- HfAg5 (space group No. 12): DFT (r2SCAN) mean Hf Bader volume 14.6 Å3, mean Ag Bader volume 18.6 Å3
- NbIr2Cu (space group No. 139): DFT (r2SCAN) mean Nb Bader volume 11.5 Å3, mean Ir Bader volume 17.8 Å3, mean Cu Bader volume 10.7 Å3
- LiTi2(PO4)3 (space group R-3c): DFT (r2SCAN) mean Li Bader volume 3.7 Å3, mean Ti Bader volume 6.7 Å3, mean P Bader volume 2.8 Å3, mean O Bader volume 15.9 Å3
- FrZnBi (space group No. 187): r2SCAN+rVV10 mean Fr Bader volume 46.3 Å3, mean Zn Bader volume 24.6 Å3, mean Bi Bader volume 46.6 Å3
- CrAsS (space group No. 198): DFT (r2SCAN) mean Cr Bader volume 10.9 Å3, mean As Bader volume 21.2 Å3, mean S Bader volume 20.7 Å3
- Y3Si3O10F (space group P21/c): DFT (r2SCAN) mean Y Bader volume 12.4 Å3, mean Si Bader volume 2.8 Å3, mean O Bader volume 15.2 Å3, mean F Bader volume 13.3 Å3
- Rb2PtCl4 (space group P4/mmm): r2SCAN+rVV10 mean Rb Bader volume 26.7 Å3, mean Pt Bader volume 25.0 Å3, mean Cl Bader volume 30.6 Å3
- V2Ru2Ge (space group No. 166): DFT (r2SCAN) mean V Bader volume 10.0 Å3, mean Ru Bader volume 16.4 Å3, mean Ge Bader volume 13.4 Å3
- Sc2Mn4Ga3C3 (space group No. 15): DFT (r2SCAN) mean Sc Bader volume 10.3 Å3, mean Mn Bader volume 10.3 Å3, mean Ga Bader volume 18.1 Å3, mean C Bader volume 11.0 Å3
- Tl2FeSbF6 (space group No. 11): r2SCAN+U+rVV10 mean Tl Bader volume 28.1 Å3, mean Fe Bader volume 9.5 Å3, mean Sb Bader volume 22.7 Å3, mean F Bader volume 14.1 Å3
- K5V3Cl12 (space group No. 189): r2SCAN+U+rVV10 mean K Bader volume 19.8 Å3, mean V Bader volume 11.0 Å3, mean Cl Bader volume 30.2 Å3
- Ba2LaCu5S6 (space group C2/m): DFT (r2SCAN) mean Ba Bader volume 25.8 Å3, mean La Bader volume 20.2 Å3, mean Cu Bader volume 13.4 Å3, mean S Bader volume 25.6 Å3